First-principles data

- fluorite-type Ga2Pt [Fm-3m, cubic], constrained to the AuGa2 lattice: DFT-LDA computed VBM–CBM gap 0.00 eV [experiment: unstrained Ga2Pt (CaF2 type, Fm-3m): band gap 0 eV (a metal, no gap)]
- rock-salt NbC [Fm-3m]: RPBE formation energy per atom -0.62 eV atom⁻¹ [experiment: formation enthalpy -138.1 kJ/mol (cubic, 298 K)]